Relaxed structures from a DFT study of interstitial Ag at the Lomer edge dislocation in Si (Fd-3m)

They can include metastable forms and reference structures, such as a clean host or a free molecule. Learned potentials proposed many of the starting structures, and made any amorphous part.

The defect in the dipole's cell (AgSi560, net moment 1 μB), relaxed in r2SCAN:
561
Lattice="19.118 -19.3038 -1.9265 19.1181 19.3038 1.9234 0 0 15.3992" pbc="T T T"
Si 19.206 -17.246 -0.006
Si 21.221 -15.864 -0.006
Si 17.404 -15.83 -0.009
Si 15.893 -11.679 -0.004
Si 19.63 -11.737 -0.006
Si 23.47 -11.732 -0.007
Si 12.125 -11.555 -0.004
Si 25.45 -10.369 -0.007
Si 10.193 -10.291 -0.004
Si 14.049 -10.292 -0.004
Si 17.783 -10.318 -0.004
Si 21.553 -10.344 -0.006
Si 8.274 -6.472 -0.004
Si 12.115 -6.471 -0.004
Si 15.826 -6.309 -0.005
Si 19.529 -6.194 -0.005
Si 23.394 -6.168 -0.006
Si 27.345 -6.038 -0.007
Si 31.28 -6.039 -0.008
Si 10.194 -5.237 -0.004
Si 6.491 -5.022 -0.004
Si 13.898 -5.022 -0.004
Si 17.578 -4.814 -0.005
Si 21.392 -4.804 -0.006
Si 25.285 -4.741 -0.008
Si 33.341 -4.742 -0.009
Si 29.313 -4.58 -0.032
Si 9.005 -1.244 -0.004
Si 11.386 -1.243 -0.004
Si 5.414 -0.764 -0.004
Si 14.977 -0.763 -0.005
Si 1.544 -0.708 -0.004
Si 18.845 -0.708 -0.005
Si 22.714 -0.668 -0.004
Si 35.91 -0.665 -0.007
Si 26.642 -0.542 -0.013
Si 31.976 -0.541 -0.013
Si 18.866 -18.588 1.921
Si 17.585 -14.479 1.92
Si 21.398 -14.494 1.92
Si 19.536 -13.102 1.92
Si 23.398 -13.134 1.919
Si 15.826 -12.993 1.921
Si 10.194 -9.01 1.921
Si 14.05 -9.008 1.921
Si 17.783 -8.982 1.92
Si 21.552 -8.954 1.919
Si 25.448 -8.935 1.917
Si 29.312 -8.927 1.918
Si 8.262 -7.746 1.921
Si 12.126 -7.746 1.921
Si 15.894 -7.621 1.921
Si 19.627 -7.561 1.92
Si 23.47 -7.569 1.919
Si 27.375 -7.487 1.917
Si 10.195 -3.992 1.921
Si 6.585 -3.721 1.921
Si 13.805 -3.721 1.92
Si 17.386 -3.458 1.92
Si 21.206 -3.436 1.92
Si 25.131 -3.354 1.922
Si 33.493 -3.354 1.922
Si 29.311 -3.141 1.927
Si 8.507 -2.477 1.921
Si 11.883 -2.477 1.921
Si 4.99 -2.097 1.922
Si 15.401 -2.096 1.921
Si 19.193 -2.05 1.919
Si 23.043 -2.019 1.924
Si 35.584 -2.017 1.921
Si 27.004 -1.888 1.913
Si 31.62 -1.888 1.915
Si 7.942 1.897 1.921
Si 12.448 1.896 1.92
Si 3.943 2.024 1.921
Si 16.444 2.025 1.92
Si 20.297 2.059 1.919
Si 24.076 2.118 1.911
Si 34.541 2.117 1.909
Si 27.619 2.486 1.894
Si 30.999 2.486 1.895
Si 10.195 3.112 1.92
Si 6.048 3.345 1.92
Si 14.341 3.345 1.92
Si 18.285 3.44 1.92
Si 22.098 3.474 1.917
Si 25.691 3.724 1.919
Si 32.927 3.724 1.919
Si 29.309 3.999 1.915
Si 8.258 7.484 1.92
Si 12.13 7.484 1.92
Si 16.035 7.571 1.92
Si 19.874 7.567 1.92
Si 23.611 7.624 1.92
Si 27.379 7.749 1.92
Si 10.195 8.928 1.919
Si 14.057 8.934 1.919
Si 17.952 8.96 1.92
Si 21.721 8.986 1.92
Si 25.455 9.011 1.92
Si 23.682 12.995 1.92
Si 16.114 13.136 1.92
Si 19.978 13.109 1.92
Si 18.115 14.499 1.92
Si 21.93 14.488 1.92
Ag 29.302 -1.087 3.608
Si 19.206 -17.246 3.847
Si 21.221 -15.863 3.845
Si 17.404 -15.83 3.849
Si 15.893 -11.679 3.846
Si 19.63 -11.736 3.845
Si 23.471 -11.732 3.844
Si 12.125 -11.555 3.846
Si 25.451 -10.368 3.844
Si 10.193 -10.291 3.846
Si 14.049 -10.292 3.845
Si 17.783 -10.318 3.845
Si 21.553 -10.343 3.844
Si 8.274 -6.472 3.846
Si 12.115 -6.471 3.846
Si 15.826 -6.309 3.846
Si 19.53 -6.194 3.845
Si 23.392 -6.17 3.845
Si 27.343 -6.052 3.845
Si 31.281 -6.053 3.845
Si 10.194 -5.237 3.846
Si 6.491 -5.022 3.846
Si 13.898 -5.022 3.846
Si 17.578 -4.814 3.845
Si 21.393 -4.805 3.845
Si 25.283 -4.744 3.847
Si 33.341 -4.746 3.847
Si 29.314 -4.608 3.846
Si 9.005 -1.244 3.846
Si 11.386 -1.244 3.846
Si 5.417 -0.764 3.847
Si 14.974 -0.763 3.845
Si 1.552 -0.708 3.847
Si 18.838 -0.708 3.845
Si 22.689 -0.671 3.846
Si 35.933 -0.668 3.845
Si 26.573 -0.52 3.847
Si 32.044 -0.517 3.846
Si 7.55 0.546 3.846
Si 12.841 0.547 3.846
Si 3.612 0.67 3.846
Si 16.778 0.673 3.845
Si 20.641 0.718 3.846
Si 24.456 0.805 3.846
Si 34.161 0.801 3.844
Si 28.073 1.284 3.845
Si 30.54 1.283 3.846
Si 10.195 4.574 3.845
Si 6.172 4.742 3.846
Si 14.216 4.743 3.846
Si 18.107 4.809 3.845
Si 21.918 4.824 3.846
Si 25.607 5.024 3.845
Si 33.014 5.024 3.844
Si 29.31 5.24 3.844
Si 8.234 6.037 3.845
Si 12.155 6.038 3.845
Si 16.107 6.17 3.846
Si 19.968 6.203 3.846
Si 23.676 6.31 3.845
Si 27.389 6.474 3.845
Si 31.232 6.474 3.844
Si 17.955 10.349 3.845
Si 21.723 10.321 3.845
Si 25.456 10.295 3.845
Si 14.059 10.369 3.843
Si 16.037 11.735 3.845
Si 19.878 11.743 3.845
Si 23.613 11.682 3.845
Si 12.133 11.816 3.842
Si 22.122 15.844 3.845
Si 18.302 15.867 3.845
Si 20.316 17.253 3.845
Si 29.31 -3.096 5.74
Si 18.854 -18.59 5.771
Si 17.586 -14.478 5.774
Si 21.398 -14.493 5.77
Si 19.537 -13.101 5.772
Si 23.399 -13.134 5.769
Si 15.827 -12.992 5.771
Si 10.194 -9.011 5.771
Si 14.049 -9.009 5.771
Si 17.782 -8.983 5.77
Si 21.551 -8.954 5.77
Si 25.447 -8.935 5.771
Si 29.312 -8.927 5.77
Si 8.262 -7.746 5.771
Si 12.126 -7.746 5.771
Si 15.893 -7.621 5.77
Si 19.627 -7.561 5.77
Si 23.47 -7.57 5.771
Si 27.374 -7.488 5.772
Si 10.195 -3.991 5.771
Si 6.585 -3.721 5.771
Si 13.806 -3.721 5.771
Si 17.387 -3.458 5.77
Si 21.208 -3.435 5.77
Si 25.141 -3.345 5.769
Si 33.483 -3.346 5.77
Si 8.507 -2.476 5.771
Si 11.883 -2.477 5.771
Si 4.99 -2.097 5.771
Si 15.401 -2.096 5.77
Si 19.195 -2.051 5.771
Si 23.047 -2.019 5.768
Si 35.58 -2.017 5.768
Si 27.022 -1.884 5.769
Si 31.602 -1.884 5.767
Si 7.942 1.897 5.771
Si 12.448 1.896 5.771
Si 3.943 2.024 5.772
Si 16.444 2.025 5.771
Si 20.297 2.059 5.772
Si 24.076 2.118 5.781
Si 34.541 2.116 5.779
Si 27.621 2.485 5.801
Si 30.997 2.484 5.8
Si 10.195 3.112 5.771
Si 6.048 3.345 5.771
Si 14.341 3.345 5.771
Si 18.285 3.44 5.772
Si 22.098 3.474 5.775
Si 25.692 3.722 5.77
Si 32.926 3.722 5.769
Si 29.309 3.999 5.772
Si 8.258 7.484 5.771
Si 12.13 7.484 5.771
Si 16.035 7.572 5.771
Si 19.874 7.567 5.771
Si 23.611 7.624 5.77
Si 27.379 7.748 5.77
Si 10.195 8.928 5.771
Si 14.056 8.936 5.77
Si 17.952 8.96 5.771
Si 21.721 8.986 5.77
Si 25.455 9.011 5.77
Si 23.682 12.995 5.77
Si 16.115 13.134 5.771
Si 19.978 13.109 5.771
Si 18.115 14.498 5.771
Si 21.93 14.489 5.77
Si 19.202 -17.247 7.696
Si 21.219 -15.865 7.695
Si 17.395 -15.838 7.696
Si 15.893 -11.679 7.696
Si 19.631 -11.736 7.696
Si 23.47 -11.732 7.695
Si 12.126 -11.555 7.697
Si 25.45 -10.369 7.696
Si 10.193 -10.292 7.696
Si 14.049 -10.292 7.696
Si 17.783 -10.318 7.695
Si 21.554 -10.343 7.695
Si 8.274 -6.471 7.696
Si 12.115 -6.471 7.696
Si 15.826 -6.308 7.695
Si 19.53 -6.193 7.695
Si 23.395 -6.166 7.694
Si 27.348 -6.033 7.691
Si 31.276 -6.033 7.692
Si 10.194 -5.237 7.696
Si 6.491 -5.022 7.696
Si 13.898 -5.022 7.696
Si 17.578 -4.814 7.695
Si 21.393 -4.804 7.695
Si 25.286 -4.74 7.695
Si 33.339 -4.74 7.696
Si 29.313 -4.566 7.691
Si 9.005 -1.244 7.696
Si 11.386 -1.244 7.696
Si 5.414 -0.764 7.697
Si 14.977 -0.763 7.695
Si 1.544 -0.708 7.697
Si 18.845 -0.708 7.696
Si 22.714 -0.668 7.694
Si 35.91 -0.665 7.695
Si 26.644 -0.544 7.698
Si 31.974 -0.542 7.698
Si 7.548 0.546 7.696
Si 12.842 0.547 7.696
Si 3.607 0.67 7.697
Si 16.782 0.673 7.696
Si 20.653 0.714 7.695
Si 24.513 0.776 7.697
Si 34.107 0.774 7.695
Si 28.118 1.232 7.708
Si 30.5 1.233 7.708
Si 10.195 4.574 7.696
Si 6.172 4.742 7.696
Si 14.216 4.743 7.696
Si 18.107 4.81 7.696
Si 21.916 4.825 7.7
Si 25.604 5.025 7.696
Si 33.016 5.024 7.695
Si 29.311 5.243 7.699
Si 8.234 6.037 7.696
Si 12.155 6.038 7.696
Si 16.107 6.171 7.697
Si 19.967 6.204 7.698
Si 23.675 6.312 7.695
Si 27.387 6.474 7.695
Si 31.234 6.474 7.694
Si 17.955 10.349 7.696
Si 21.724 10.321 7.695
Si 25.456 10.294 7.695
Si 14.059 10.368 7.698
Si 16.037 11.735 7.697
Si 19.879 11.742 7.696
Si 23.613 11.682 7.695
Si 12.134 11.815 7.699
Si 22.122 15.844 7.695
Si 18.3 15.868 7.696
Si 20.314 17.253 7.695
Si 18.852 -18.591 9.62
Si 17.583 -14.481 9.619
Si 21.397 -14.494 9.62
Si 19.534 -13.104 9.619
Si 23.398 -13.135 9.619
Si 15.826 -12.993 9.621
Si 10.194 -9.011 9.621
Si 14.05 -9.008 9.62
Si 17.783 -8.982 9.62
Si 21.552 -8.952 9.619
Si 25.45 -8.931 9.618
Si 29.312 -8.922 9.618
Si 8.262 -7.746 9.621
Si 12.125 -7.746 9.62
Si 15.894 -7.621 9.62
Si 19.627 -7.561 9.62
Si 23.47 -7.567 9.619
Si 27.376 -7.479 9.617
Si 10.195 -3.991 9.621
Si 6.584 -3.721 9.621
Si 13.806 -3.72 9.62
Si 17.389 -3.458 9.619
Si 21.213 -3.434 9.619
Si 25.158 -3.341 9.619
Si 33.465 -3.341 9.619
Si 29.311 -3.104 9.616
Si 8.506 -2.476 9.62
Si 11.884 -2.477 9.621
Si 4.988 -2.097 9.621
Si 15.402 -2.096 9.62
Si 19.198 -2.051 9.62
Si 23.054 -2.02 9.62
Si 35.571 -2.019 9.619
Si 27.053 -1.895 9.618
Si 31.57 -1.895 9.619
Si 7.941 1.896 9.621
Si 12.449 1.896 9.621
Si 3.941 2.023 9.621
Si 16.446 2.025 9.62
Si 20.301 2.057 9.62
Si 24.091 2.105 9.622
Si 34.527 2.105 9.62
Si 27.619 2.479 9.624
Si 31.001 2.478 9.625
Si 10.195 3.112 9.621
Si 6.047 3.344 9.621
Si 14.342 3.345 9.621
Si 18.287 3.439 9.62
Si 22.107 3.466 9.623
Si 25.695 3.721 9.62
Si 32.924 3.722 9.619
Si 29.31 3.991 9.619
Si 8.259 7.484 9.621
Si 12.13 7.485 9.621
Si 16.035 7.571 9.622
Si 19.873 7.569 9.622
Si 23.611 7.624 9.62
Si 27.379 7.748 9.621
Si 10.195 8.928 9.621
Si 14.057 8.934 9.623
Si 17.951 8.961 9.622
Si 21.721 8.986 9.62
Si 25.455 9.011 9.62
Si 23.682 12.995 9.62
Si 16.112 13.138 9.621
Si 19.977 13.11 9.62
Si 18.114 14.499 9.621
Si 21.929 14.489 9.62
Si 19.202 -17.247 11.544
Si 21.219 -15.865 11.544
Si 17.395 -15.837 11.543
Si 15.893 -11.679 11.545
Si 19.631 -11.736 11.543
Si 23.471 -11.731 11.543
Si 12.126 -11.555 11.544
Si 25.451 -10.368 11.543
Si 10.193 -10.291 11.545
Si 14.05 -10.292 11.545
Si 17.783 -10.318 11.545
Si 21.554 -10.343 11.543
Si 8.274 -6.471 11.546
Si 12.115 -6.471 11.545
Si 15.826 -6.308 11.545
Si 19.53 -6.193 11.544
Si 23.395 -6.165 11.544
Si 27.349 -6.033 11.542
Si 31.274 -6.033 11.542
Si 10.194 -5.237 11.546
Si 6.491 -5.022 11.546
Si 13.898 -5.022 11.545
Si 17.578 -4.814 11.545
Si 21.394 -4.804 11.544
Si 25.287 -4.739 11.544
Si 33.337 -4.739 11.544
Si 29.312 -4.571 11.539
Si 9.004 -1.244 11.545
Si 11.386 -1.243 11.546
Si 5.413 -0.764 11.546
Si 14.977 -0.763 11.545
Si 1.543 -0.708 11.546
Si 18.846 -0.708 11.545
Si 22.716 -0.668 11.544
Si 35.907 -0.665 11.543
Si 26.656 -0.543 11.543
Si 31.965 -0.542 11.542
Si 7.547 0.546 11.546
Si 12.843 0.547 11.545
Si 3.606 0.669 11.546
Si 16.783 0.673 11.545
Si 20.654 0.714 11.545
Si 24.52 0.77 11.545
Si 34.101 0.769 11.543
Si 28.118 1.242 11.545
Si 30.501 1.242 11.546
Si 10.195 4.573 11.546
Si 6.172 4.742 11.546
Si 14.216 4.743 11.546
Si 18.108 4.809 11.545
Si 21.919 4.823 11.545
Si 25.605 5.023 11.545
Si 33.016 5.024 11.544
Si 29.311 5.237 11.545
Si 8.234 6.037 11.546
Si 12.156 6.038 11.546
Si 16.109 6.169 11.546
Si 19.969 6.202 11.545
Si 23.676 6.311 11.545
Si 27.389 6.471 11.545
Si 31.232 6.472 11.544
Si 21.723 10.322 11.545
Si 25.456 10.296 11.544
Si 14.056 10.372 11.545
Si 17.953 10.351 11.546
Si 16.036 11.737 11.546
Si 19.878 11.743 11.545
Si 23.612 11.683 11.544
Si 12.131 11.824 11.544
Si 22.119 15.845 11.545
Si 18.294 15.869 11.545
Si 20.311 17.252 11.545
Si 18.854 -18.59 13.469
Si 17.586 -14.478 13.465
Si 21.398 -14.494 13.468
Si 19.536 -13.102 13.467
Si 23.399 -13.134 13.468
Si 15.827 -12.991 13.47
Si 10.194 -9.011 13.47
Si 14.049 -9.009 13.47
Si 17.783 -8.983 13.47
Si 21.552 -8.953 13.468
Si 25.449 -8.933 13.468
Si 29.312 -8.924 13.468
Si 8.262 -7.746 13.471
Si 12.125 -7.746 13.47
Si 15.893 -7.622 13.47
Si 19.627 -7.561 13.469
Si 23.469 -7.568 13.468
Si 27.375 -7.481 13.466
Si 10.195 -3.991 13.47
Si 6.584 -3.721 13.471
Si 13.806 -3.72 13.47
Si 17.389 -3.458 13.469
Si 21.212 -3.434 13.469
Si 25.158 -3.341 13.468
Si 33.466 -3.341 13.469
Si 29.311 -3.101 13.459
Si 8.506 -2.476 13.47
Si 11.884 -2.477 13.471
Si 4.988 -2.097 13.471
Si 15.402 -2.096 13.47
Si 19.197 -2.051 13.47
Si 23.054 -2.02 13.469
Si 35.571 -2.019 13.468
Si 27.052 -1.895 13.467
Si 31.571 -1.894 13.467
Si 7.941 1.896 13.47
Si 12.449 1.896 13.47
Si 3.941 2.023 13.471
Si 16.446 2.025 13.469
Si 20.301 2.057 13.47
Si 24.091 2.106 13.467
Si 34.528 2.105 13.465
Si 27.62 2.478 13.468
Si 31 2.477 13.468
Si 10.195 3.111 13.47
Si 6.046 3.344 13.47
Si 14.342 3.345 13.47
Si 18.288 3.439 13.47
Si 22.107 3.467 13.468
Si 25.696 3.721 13.47
Si 32.924 3.721 13.469
Si 29.31 3.99 13.47
Si 8.259 7.485 13.47
Si 12.13 7.486 13.47
Si 16.035 7.571 13.469
Si 19.873 7.569 13.469
Si 23.61 7.625 13.469
Si 27.379 7.749 13.468
Si 10.195 8.93 13.469
Si 14.057 8.935 13.469
Si 17.951 8.96 13.47
Si 21.721 8.986 13.469
Si 25.454 9.011 13.469
Si 23.681 12.995 13.469
Si 16.111 13.139 13.47
Si 19.976 13.11 13.47
Si 18.112 14.499 13.47
Si 21.928 14.489 13.47
Si 7.548 0.546 15.395
Si 12.843 0.547 15.395
Si 3.607 0.67 15.396
Si 16.782 0.673 15.394
Si 20.653 0.714 15.395
Si 24.511 0.778 15.393
Si 34.109 0.775 15.391
Si 28.118 1.232 15.386
Si 30.5 1.233 15.387
Si 10.195 4.574 15.394
Si 6.172 4.743 15.395
Si 14.216 4.743 15.395
Si 18.107 4.81 15.394
Si 21.916 4.825 15.39
Si 25.604 5.026 15.392
Si 33.017 5.025 15.392
Si 29.311 5.244 15.39
Si 8.234 6.037 15.394
Si 12.155 6.038 15.394
Si 16.108 6.17 15.394
Si 19.967 6.203 15.393
Si 23.674 6.312 15.394
Si 27.387 6.474 15.394
Si 31.234 6.475 15.393
Si 17.954 10.35 15.394
Si 21.723 10.321 15.394
Si 25.456 10.294 15.394
Si 14.058 10.37 15.393
Si 16.037 11.736 15.394
Si 19.878 11.742 15.394
Si 23.613 11.682 15.394
Si 12.133 11.821 15.392
Si 22.119 15.845 15.395
Si 18.294 15.87 15.395
Si 20.311 17.252 15.394
